Simulation summary

SnCdAg2STe3 (space group Cm), -2% [010] uniaxial strain; r²SCAN; strain energy 1.629 meV per atom; axial stress under uniaxial loading (tensile positive) -0.829 GPa
AgCNS (space group R3m), uniaxial [1-100] strain of +1.5%, laterally clamped; r²SCAN+SOC; strain energy 0.414 meV per atom; axial stress under uniaxial loading (tensile positive) 0.388 GPa
In2K3Br5 (space group I4/mmm), strained +2.25% in shear between [110] and [001]; PET-OMat-S (machine-learned potential); strain energy 0.259 meV per atom; shear stress 0.100 GPa
AlGe2Sb (space group I-42d), ε_biax = +1.6% in the (001) plane; GGA-PBEsol; strain energy 3.770 meV per atom; mean in-plane stress (negative in compression) 1.393 GPa
B2AsSb (space group R3m), +2.4% biaxial strain in the (0001) plane, other dimensions held; GGA-PBEsol; strain energy 16.51 meV per atom; mean in-plane stress (negative in compression) 6.665 GPa
TiZr2HfO8 (space group P-42m), ε_biax = +0.5% in the (100) plane; optPBE-vdW; strain energy 0.597 meV per atom; mean in-plane stress (negative in compression) 2.002 GPa
WMgS4 (space group P2/c), ε_biax = -1.5% in the (100) plane; GGA-PBEsol; strain energy 2.758 meV per atom; mean in-plane stress (negative in compression) -1.470 GPa
Cu2SiS3 (space group Imm2), ε_biax = -1.5% in the (010) plane; PBEsol+D3; strain energy 4.084 meV per atom; mean in-plane stress (negative in compression) -2.588 GPa
BN (space group F-43m), -1% uniaxial strain along [001]; non-SCC DFTB (tight binding); strain energy 1.245 meV per atom; axial stress under uniaxial loading (tensile positive) -6.306 GPa
BaSb2Al2O7 (space group R32), +2.4% [11-20] uniaxial strain; GGA-PBEsol; strain energy 2.568 meV per atom; axial stress under uniaxial loading (tensile positive) 2.087 GPa
Sn2Si3Ge5 (space group R3m), +0.75% shear strain between [0001] and [1-100]; r²SCAN; strain energy 0.180 meV per atom; shear stress 0.323 GPa
ordered HgS0.5Te0.5 (space group P-4m2), ε_biax = +1% in the (001) plane; GGA-PBEsol; strain energy 0.745 meV per atom; mean in-plane stress (negative in compression) 0.409 GPa
Y3MgN (space group Pm-3m), ε_biax = +1.5% in the (001) plane; GGA-PBEsol; strain energy 4.296 meV per atom; mean in-plane stress (negative in compression) 1.948 GPa
Al2B3N5 (space group R3m), ε_biax = -1.5% in the (0001) plane; r²SCAN; strain energy 7.552 meV per atom; mean in-plane stress (negative in compression) -10.83 GPa
InCd2CuSe4 (space group Cm), ε_biax = +2% in the (010) plane; LDA; strain energy 5.865 meV per atom; mean in-plane stress (negative in compression) 1.840 GPa
brownmillerite-type In2Sr2O5, ε_biax = -2.4% in the (100) plane; GGA-PBEsol; strain energy 9.333 meV per atom; mean in-plane stress (negative in compression) -4.069 GPa